According to r2SCAN+rVV10, the reaction BH3(g) + H* → BH2* + H2(g) (exchange with a surface group; the two bonds swap partners) at a surface Si atom on H-covered Si(001)-2×1, with one P atom just under the site (2.36 nm² cell) (remark: not checked against measurements; a state may be no true minimum) has a reaction energy excluding product desorption (separated reactants to adsorbed products) of -0.29 eV and an E_des (product) of 0.02 eV.

At the RPBE//rev-vdW-DF2 level, the reaction SiBr3CH3* → SiBr3* + CH3* on W(110) (remark: not checked against measurements) shows a reaction energy with each species adsorbed separately of -1.55 eV.

At the r2SCAN+rVV10 level, the reaction Sr-O + H2O → Sr-OH + H-O of one molecule with one Sr-O bond in amorphous-phase SrTiO3 (one scissile bond of 2.76 Å picked for a low-energy TS, attacked Sr centre bearing 7 O, departing O bearing 2 Ti and 2 Sr at 93°, 95° and 135° to the scissile bond) (remark: this method missed its lab check on reaction energies; a learned potential made the glass; other bonds change too; the search is unsure in glasses with a metal; the attacked bond doesn't fully break) shows an energy of the product minus that of the free molecule plus the empty glass of -0.82 eV.

According to optB88-vdW//r2SCAN+rVV10, the reaction Ru(tmm)(CO)3 → C7H5O3Ru* + H* (by C-H scission; Ru(tmm)(CO)3 = tricarbonyl(trimethylenemethane)ruthenium) at a full inhibitor layer of C6H6 (bound by C6H6 → C6H6*; 2.5 per nm²) on clean Ru(0001) (cell footprint 1.57 nm²) (remark: not checked against measurements; includes a rearrangement of the surface; the inhibitors move aside, over an unknown barrier) has a ΔEr for forming the adsorbed products from the non-interacting reactants of -1.91 eV.

At the optB88-vdW//rev-vdW-DF2 level, the step in which adsorbed MoF6 and adsorbed B react to give adsorbed MoF5 and adsorbed BF on Mo(111) (remark: this method puts whole depositions too far uphill) shows a reaction energy with each species adsorbed separately of -2.06 eV.

At the r2SCAN+rVV10 level, the reaction BuSH → SBu* + H* (by S-H scission, opening one of the surface's Si-O bonds; BuSH = butanethiol) on α-cristobalite SiO2(101) surface with 4.9 OCH3 groups per nm² (cell footprint 1.63 nm²) (remark: not checked against measurements) shows a ΔE_rxn (separated reactants → adsorbed products, surface annealed) of 0.99 eV.

At the r2SCAN+rVV10 level, the reaction O-H* + SiMe3(NMe2) → O-SiMe3* + HNMe2 (first ligand exchange) on hydroxylated monoclinic HfO2(-111), with 2.3 terminal OH, 2.3 bridging OH and 2.3 H2O per nm² (1.31 nm² cell) (remark: not checked against measurements; the by-product is still bonded) shows an energy change on going from infinitely separated reactants to surface-bound products, before any desorb of -0.41 eV.

According to rev-vdW-DF2//r2SCAN+rVV10, the reaction O-H* + Mo(NMe2)4 → O-Mo(NMe2)3* + HNMe2 (Mo(NMe2)4 = tetrakis(dimethylamido)molybdenum) on TiN(111) ending in a complete oxygen layer at the would-be nitrogen sites, with every third O atom bonded to H (cell footprint 0.93 nm²) (remark: not checked against measurements) has a reaction energy from the separated reactants to the separated products of -1.59 eV.

According to RPBE//rev-vdW-DF2, HCOOH* dissociation to CHOH* + O* at the (211) surface of iridium (remark: not checked against measurements) has a reaction energy with each species adsorbed separately of -0.49 eV.

According to rev-vdW-DF2//r2SCAN+rVV10, the reaction B (second layer) + Ge (top layer) → B (top layer) + Ge (second layer) (direct exchange between the top two layers; the two bonded atoms swap places directly, with no adatom or vacancy to help) on 2×1 reconstruction of the clean Ge(001) surface (cell cross-section 2.56 nm² parallel to the surface) (remark: not checked against measurements; a bare dimer is flat rather than buckled in some state) has an energy change of the reaction of 0.30 eV and a reaction energy for forming the product at the most favorable site found of 0.16 eV.

According to rev-vdW-DF2, the reaction RhH(CO)4* → RhH(CO)3* + CO* on Rh(111) (remark: this method puts whole depositions too far uphill; a bond is so stretched that an adsorbate may be little more than its pieces) has a reaction energy with each species adsorbed separately of -1.12 eV.

According to r2SCAN+rVV10//rev-vdW-DF2, dissociation of adsorbed AlH2(N(CH3)2) into adsorbed AlH2 and adsorbed N(CH3)2 on Al/Ni-terminated NiAl(110) (remark: this method puts whole depositions too far uphill) has a reaction energy with each species adsorbed separately of 0.92 eV.

According to rev-vdW-DF2, the elementary step CH3Br* + * → CH3* + Br* on tetragonal MoSi2(112) with Si termination (remark: not checked against measurements) has a reaction energy with each species adsorbed separately of -2.27 eV.

According to RPBE//rev-vdW-DF2, loss of one F atom from adsorbed SiHF to the surface, forming SiH* and F*, on Si-terminated CoSi2(111) (remark: not checked against measurements) has a reaction energy with each species adsorbed separately of 0.07 eV.

At the RPBE//rev-vdW-DF2 level, loss of one H atom from adsorbed C2H6 to the surface, forming C2H5* and H*, on Si-terminated NbSi2(10-12) (remark: not checked against measurements) shows a reaction energy with each species adsorbed separately of -0.01 eV.

At the RPBE//rev-vdW-DF2 level, the reaction Ru(CH3C(CH2)C(CH2)CH2)(CO)3* → Ru(CO)3* + CH3C(CH2)C(CH2)CH2* on Ru/Si-terminated CsCl-type RuSi(110) (remark: this method puts whole depositions too far uphill) shows a reaction energy with each species adsorbed separately of -0.38 eV.

According to rev-vdW-DF2, the surface dissociation step C2H2* + * → CHC* + H* on Ni/Si-terminated NiSi(111) (remark: not checked against measurements) has a reaction energy with each species adsorbed separately of 0.70 eV.

At the optB88-vdW//rev-vdW-DF2 level, the reaction SiF3I* → SiF3* + I* on Si-terminated MnP-type RhSi(011) (axes b < a < c) (remark: not checked against measurements) shows a reaction energy with each species adsorbed separately of -1.33 eV.

At the optB88-vdW//r2SCAN+rVV10 level, the reaction Ru(EtCp)2 → C14H17Ru* + H* (by C-H scission; Ru(EtCp)2 = bis(ethylcyclopentadienyl)ruthenium) at a full inhibitor layer of 3-hexyne (bound by hexyne → C6H9* + ½ H2; 3.4 per nm²) on clean Co(0001) (cell footprint 1.47 nm²) (remark: not checked against measurements) shows a ΔEr for forming the adsorbed products from the non-interacting reactants of 1.02 eV.

At the r2SCAN+rVV10//rev-vdW-DF2 level, HF* dissociation to F* and H* on the Si-terminated (112) surface of tetragonal WSi2 (remark: not checked against measurements) shows a reaction energy with each species adsorbed separately of -2.32 eV.

According to rev-vdW-DF2, AlHCl2(ads) → AlHCl(ads) + Cl(ads) on Al-terminated γ-TiAl(110) (remark: this method puts whole depositions too far uphill) has a reaction energy with each species adsorbed separately of 0.30 eV.

According to r2SCAN on r2SCAN+rVV10 geometries, the reaction Si-N + NH3 → Si-NH2 + H-N of one molecule with one Si-N bond in Si44N62H26 supercell representing amorphous SiN:H with 20 at% H (a single typical 1.71 Å bond between the attacked Si (bound to 4 N) and the leaving N (bound to 3 Si, angles to the bond 111° and 131°)) (remark: the same calculation in r2SCAN+rVV10 missed its lab check on reaction energies; the glass is a bond-switching model; other bonds change too; the attacked bond doesn't fully break) has an energy of the product minus that of the free molecule plus the empty glass of 2.56 eV.

According to r2SCAN+rVV10//rev-vdW-DF2, the surface reaction Mo(NH2)F5(ads) → Mo(NH)F5(ads) + H(ads) on the Mo/N-terminated (001) plane of β-Mo2N (remark: this method puts whole depositions too far uphill; may include the slab's own magnetism) has a reaction energy with each species adsorbed separately of 0.13 eV.

At the r2SCAN+rVV10 level, the reaction Si-C + NH3 → Si-NH2 + H-C of one molecule with one Si-C bond in a-SiCN:H (39 at.% H, Si36N22C28H54) (on average for 3 bonds taken as representative) (remark: this method missed its lab check on reaction energies; the glass is a bond-switching model) shows an energy of the product minus that of the free molecule plus the empty glass of 1.49 eV.

At the PBE0-D3(BJ) on r2SCAN+rVV10 geometries level, the reaction P-O + NH3 → P-NH2 + H-O of one molecule with one P-O bond in amorphous phosphosilicate with a 1:8 phosphorus-to-silicon atom ratio (represented by Si32P4O74) (one site selected for a low-lying product, d(P–O) = 1.58 Å, ∠P–O–Si = 147°, attacked P with 4 O neighbors, leaving O with 1 P and 1 Si) (remark: the same calculation in r2SCAN+rVV10 missed its lab check on reaction energies; the glass is a bond-switching model) shows an energy of the product minus that of the free molecule plus the empty glass of -0.56 eV.

At the r2SCAN+rVV10//rev-vdW-DF2 level, the reaction Al(CH3)3I* + TiI3* → Al(CH3)2I* + Ti(CH3)I3* on Al-terminated Al3Ti(110) (remark: this method puts whole depositions too far uphill; an adsorbate has partly split; may include the slab's own magnetism) shows a reaction energy with each species adsorbed separately of -0.55 eV.

According to RPBE//rev-vdW-DF2, loss of one F atom from adsorbed SiClF3 to the surface, forming SiClF2* and F*, on Si-terminated NiSi2(111) (remark: not checked against measurements) has a reaction energy with each species adsorbed separately of -0.49 eV.

According to RPBE//r2SCAN+rVV10, the reaction GeH2(g) → GeH2* (addition to dangling bonds; the Ge atom bridges the two sites) at two neighbouring rebonded atoms at a step's foot (bare Si and bare Si) on clean Si(001)-2×1 with rebonded SB steps (4.73 nm² cell) (remark: not checked against measurements; a structure isn't fully relaxed; its electronic state is in doubt; the steps were kept buckled, though a level form with spins is lower in some methods) has a product energy referenced to the separated reactants of -2.62 eV.

According to HSE06-D3(BJ)//r2SCAN+rVV10, the etch step F(g) → F (on the site's own Si), with the surface's Ge-Si (the named bond) parted (the first reaction of F• near the Si-Ge dimer bond of (*Ge)2(*GeF)SiF) on Si0.5Ge0.5(100)-(2×1) slab with every dimer atom bonded to a single F (initial bond lengths at one Si site: Si–F 1.59 Å, Si–Ge 2.38, 2.39, 2.46 Å, cell area 1.22 nm²) (remark: not checked against measurements; one random arrangement of the alloy) has an energy of reaction, separated reactants to product of -4.19 eV.

At the RPBE//rev-vdW-DF2 level, the splitting of adsorbed SiH3Br into adsorbed SiH3 and one bromine adatom on the silicon-terminated (210) face of TiSi (axis lengths b < c < a) (remark: not checked against measurements) shows a reaction energy with each species adsorbed separately of -0.24 eV.

According to r2SCAN+rVV10, the reaction O-H* + MoCl5 → O-MoCl4* + HCl at a full inhibitor layer of acetic acid (bound by AcOH + OH* → C2H3O2* + H2O; 4.5 per nm²), less one molecule per cell, on hydroxylated monoclinic ZrO2(-111), with 4.5 bridging OH per nm² (1.33 nm² cell) (remark: not checked against measurements) has a ΔEr for forming the adsorbed products from the non-interacting reactants of -1.44 eV and a reaction energy from the separated reactants to the separated products of -1.21 eV.

At the rev-vdW-DF2 on r2SCAN+rVV10 geometries level, the reaction Si-N + NH3 → Si-NH2 + H-N of one molecule with one Si-N bond in Si52N56H16 model of Si-rich a-SiN:H with 13% hydrogen content (cleavage of one typical 1.71 Å bond between the attacked Si (bonded to 1 H, 3 N) and N (bonded to 3 Si, at 115° and 118° to the cleaved bond)) (remark: the same calculation in r2SCAN+rVV10 missed its lab check on reaction energies; the glass is a bond-switching model; other bonds change too; the attacked bond doesn't fully break; includes a lasting rearrangement of the glass) shows an energy of the product minus that of the free molecule plus the empty glass of 1.50 eV.